Computed values

## tetragonal Sr8AsP5 (space group I-4), neutral strontium-site vacancy (V_Sr) (site 2 of 2), 28-atom supercell, elemental reference states
r2SCAN+SOC results
remark: doubtful: it includes the strain energy of another functional's geometry
formation energy E_f: 4.3 eV